First-principles data

Zn₂CuY₃ in P4/mmm, no. 123 | PBEsol (remark: without LO-TO splitting) | highest optical phonon frequency at Γ 156 cm-1